Calculated properties

Within r2SCAN+D3(BJ), β-Li2SO4 (P2_1/c) (uniaxially strained by -2.25% along [010]) is found to have a computed band gap E_g of 7.06 eV.

Within PBE+rVV10L, HfGe4SiN8 (R3m) ((10-10) in-plane biaxial strain of +1.6%) is found to have a cell volume per atom of 10.8 Å3/atom.

Within WC, NiRuSi (F-43m) is found to have a computed band gap E_g of 0.00 eV.

ZnCoO2 (P-4m2) was studied in MACE-MPA-0 (machine-learned potential), where its bulk modulus B_0 equals 136 GPa.